At the r2SCAN+rVV10 level, K2SnAsH in P21/m, #11 shows a hole mass parallel to the c-axis of 0.29 m0, a hole effective mass perpendicular to the bc plane of 1.4 m0 and a hole effective mass along b of 1.7 m0.
According to r2SCAN+rVV10, AgCuGe2Te4 in Fmm2 has a λ at the reflectance dip of 530 nm and a minimum reflectance of the dip of 33 %.
At the r2SCAN shifted to the HSE06 gap level, SrPbGa4O8 in Imm2, #44 shows an a-axis refractive index at 589 nm of 1.92, a refractive index nb at 589 nm of 1.95 and a refractive index nc at 589 nm of 1.92.
At the r2SCAN level, La2CoSi3 in Fmmm, #69 shows a D(EF) of 0.44 per eV per atom.